Ag in solid solution in molybdenum [Im3̄m, no. 229] was studied in PBEsol on r2SCAN geometries (remark: the same calculation in r2SCAN missed its lab check on differences between solutes), where its equilibrium activation energy of diffusion by vacancies, from its most stable site equals 3.73 eV.